With r2SCAN+rVV10, we obtain for gadolinium-doped HfO2 in the polar Pca2_1 phase, Gd on 6.25% of cation sites with compensating V_O on 1.56% of O sites ((001)-oriented film at 0% epitaxial strain, biaxial, one Hf30Gd2O63 special quasirandom structure, uniform switching in which polar layers become spacers and vice versa) (remark: not checked against measurements) an energy barrier for polarization reversal of 54.5 meV per formula unit, a reaction energy of polarization switching, E_final − E_initial, without dopant rearrangement of 19.3 meV per formula unit and a Psp (half the switching charge along c) of 49.5 μC cm⁻².
With HSE06 on r2SCAN geometries, we obtain for an O atom (bonded to 2 In and 1 Ga; 2.58 Å from the defect) at an O vacancy with one H 2.0 Å away (charge -1; as H on metal; the missing O was bonded to 1 In and 2 Ga; the metals nearest to the vacant site are In at 1.5 Å, Ga at 2.0 Å, Ga at 2.6 Å, Zn at 3.3 Å and Ga at 3.4 Å) in amorphous indium gallium zinc oxide with an atomic ratio of In:Ga:Zn = 2:3:1 (remark: such values missed their lab check; a learned potential made the glass; it may ionize in a larger cell; metals trap two of the electrons, and in HSE06 such forms are almost never as stable as charge +1) a C_Q (e²qQ/h) of ¹⁷O of 5.33 MHz.
With transition-state theory on r2SCAN+rVV10, we obtain for the reaction Si-O + H2 → Si-H + H-O of one molecule with one Si-O bond in amorphous SiO2 (low density) (one site chosen for a low-lying TS, d(Si–O) = 1.62 Å, ∠Si–O–Si = 129°, 4 O on the attacked Si, 2 Si on the leaving O) (remark: not checked against measurements; the glass is a bond-switching model; no tunnelling or back reaction) a log10 of the pre-exponential factor in s⁻¹ at 900 °C, including the zero-point contribution of 8.6.
With optB88-vdW//rev-vdW-DF2, we obtain for the surface step MoCl4* + Al* → MoCl3* + AlCl* on an Mo(110) slab carrying 14.3 preadsorbed Al atoms per nm² (simulation cell of 1.12 nm² in the surface plane) (remark: the same calculation in rev-vdW-DF2 missed its lab check on clean surfaces' barriers; it may split as it lands; the barrier may be too low, as DFT didn't follow the whole path) an ETS − EIS, with the reactants adsorbed separately as the initial state of 0.62 eV.
With LDA, we obtain for the antipolar o-phase of ZrO2 with space group P 2_1/b 2_1/c 2_1/a (Pbca) (pinned to the (011) surface mesh of the polar phase at +3% biaxial strain, own lowest-energy film orientation) (remark: not checked against measurements) an energy relative to the polar orthorhombic Pca2_1 film of 1.2 meV per formula unit.
With LAK on r2SCAN geometries, we obtain for an O atom (bonded to 3 In and 1 Zn; 3.50 Å from the defect) at an O vacancy (charge 0; the missing O was bonded to 2 In and 2 Ga; nearest metals In at 1.9 Å, Ga at 2.1 Å, Ga at 2.2 Å, In at 2.4 Å and Zn at 2.9 Å) in amorphous indium gallium zinc oxide with an atomic ratio of In:Ga:Zn = 2:1:2 (remark: such values missed their lab check; a learned potential made the glass; it may ionize in a larger cell) a C_Q (e²qQ/h) of ¹⁷O of -3.38 MHz.
With rev-vdW-DF2, we obtain for the Sb_6 cluster on H-terminated 4H-SiC(0001) (one H per top-layer Si atom) (most stable cluster geometry obtained, surface reaction not included) (remark: the same calculation in r2SCAN+rVV10 missed its lab check; rests on an intact structure that is metastable against reacting with the surface) a cluster binding energy per atom vs. separated adatoms on the surface (positive = bound) of 2.32 eV and an E_(N−1) + E1 − EN (adsorbed clusters and isolated adatom) of 2.86 eV.
Calculations on the gas-phase protolysis TaH3Cp2 + CH3C(O)OH → TaH3(CH3C(O)O)Cp + CpH with transition-state theory with Eckart tunneling on PBE0-D3(BJ)//ωB97X-D3(BJ) (remark: the same calculation in ωB97M-V missed its lab check on rates; part of the path wasn't followed, so the barrier may be higher) yield a decadic logarithm of the reaction rate constant in cm³ per molecule per second at 100 °C in the high-pressure limit of -34.1, a decadic logarithm of the reaction rate constant in cm³ per molecule per second at 200 °C in the high-pressure limit of -30.0, a decadic logarithm of the reaction rate constant in cm³ per molecule per second at 300 °C in the high-pressure limit of -27.3 and a decadic logarithm of the reaction rate constant in cm³ per molecule per second at 400 °C in the high-pressure limit of -25.3.
With PBEsol, we obtain for Mg6 cluster adsorbed on clean TiN(100) (most stable cluster geometry obtained, surface reaction not included) (remark: the same calculation in r2SCAN+rVV10 missed its lab check; a larger cell may hold a lower, longer shape) a cluster binding energy per atom vs. separated adatoms on the surface (positive = bound) of 0.64 eV, an E_(N−1) + E1 − EN (adsorbed clusters and isolated adatom) of 0.74 eV, an E_f/atom, referenced to the bulk metal of 0.36 eV, a mean adsorption energy per atom relative to free atoms (positive = exothermic) of 1.35 eV, an E_frag (4 + 2 atoms, fragments adsorbed) of 0.81 eV and an E_frag (3 + 3 atoms, fragments adsorbed) of 1.14 eV.
With r2SCAN on r2SCAN+rVV10 geometries, we obtain for intact adsorbed InMe3 on a-HfO2 (6.7 F/nm²) (surface coverage 0.84 nm⁻²) (remark: one small patch, and a learned potential made the glass; the surface is metastable, as it has a lower form) a vacuum level (VL) shift due to the adsorbate, referenced to the adsorbate-free surface of -0.30 eV.
Calculations on the ligand transfer F* + Zn(CH3)2 → CH3* + ZnF(CH3), which hands CH3 to a top Al atom (originally bonded to 2 O and 2 F) on amorphous Al2O3 with 7.2 F per nm² (1.11 nm² cell) with ωB97M-V//r2SCAN+rVV10 (remark: r2SCAN+rVV10 missed its lab check on barriers; one patch of a glass that a learned potential made; the surface is metastable, as it has a lower form) yield a barrier height measured from the adsorbed state of 0.53 eV, a transition state energy with respect to the separated reactants of -0.10 eV and a reverse barrier height referenced to the adsorbed products of 0.92 eV.
Calculations on HF adsorbed on Si-terminated NbSi2(10-12) precovered with 16.3 F per nm² (1.53 nm² cell) with RPBE//rev-vdW-DF2 (remark: the same calculation in rev-vdW-DF2 missed its lab check on clean surfaces; the surface itself rearranges; the layer has a lower arrangement that the search missed; may include a further rebuilding of the surface) yield a chemisorption or physisorption energy (negative if bound) of 0.01 eV and an adsorption energy relative to that on the clean surface (positive = destabilized) of 0.07 eV.
With r2SCAN+rVV10, we obtain for a free-standing (110) film of 4 cation layers cut from α-PbO2-type (Pbcn) SnO2 (indexed on a 4.7 × 5.7 × 5.2 Å cell, with 2 HF taken up on each face per 39 Å² cell) (remark: not checked against measurements) an effective coordination number in cation layer 1 from the surface, averaged over both faces of 5.9 and an effective coordination number in cation layer 2 from the surface, averaged over both faces of 6.0.
Calculations on the gas-phase abstraction Pt(MeCp)(CH3)3 + O → Pt(cyclo[C(CH2)CHCHCHCH])(CH3)3 + OH with transition-state theory with Eckart tunneling on ωB97M-V//ωB97X-D3(BJ) (remark: not checked against measurements) yield a base-10 logarithm of the high-pressure-limit probability of reaction per collision at 100 °C of -5.0, a base-10 logarithm of the high-pressure-limit probability of reaction per collision at 200 °C of -4.7, a base-10 logarithm of the high-pressure-limit probability of reaction per collision at 300 °C of -4.4 and a base-10 logarithm of the high-pressure-limit probability of reaction per collision at 400 °C of -4.2.
With r2SCAN+rVV10, we obtain for a free-standing (100) slab of polar orthorhombic (Pca21) ZrO2 with 6 cation layers (polar axis [001], bare (1×2) slab, 1 Zn on Zr sites and 1 oxygen vacancy per 51 Å², dopants in the 2nd cation layer) (remark: not checked against measurements) a Zn substitution energy, wurtzite ZnO in, monoclinic ZrO2 out of 1.086 eV per Zn and a change in vacuum-level discontinuity on dopant incorporation (surface near the dopants minus remote surface) of 0.19 eV.
Calculations on the reaction Ni(tmeda)Cl2* → Ni(tmeda)Cl* + Cl* on Ni/Si-terminated NiSi(111) precovered with 2.6 N(CH3)2 per nm² (1.54 nm² cell, tmeda: tetramethylethylenediamine) with rev-vdW-DF2 (remark: this method missed its lab check on clean surfaces' barriers; the barrier may be too high, as the path starts above the reactants' lowest state; it binds differently on the clean surface) yield an ETS(covered) − ETS(clean), both relative to the gas phase of 1.82 eV.